Simulation summary

Formula  Space group  Case  Method  Remark  d_min(Se–Si), q = +2 [Å]  off-centre displacement of the Se atom at charge +2 [Å]  d_min(Se–Si), q = +1 [Å]  off-centre displacement of the Se atom at charge +1 [Å]  d_min(Se–Si), q = 0 [Å]  off-centre displacement of the Se atom at charge 0 [Å]
3C-SiC  F-43m, No. 216  Se(C) center  DD-RSH-CAM  this charge state isn't settled  2.24  0.00  2.25  0.01  2.26  0.01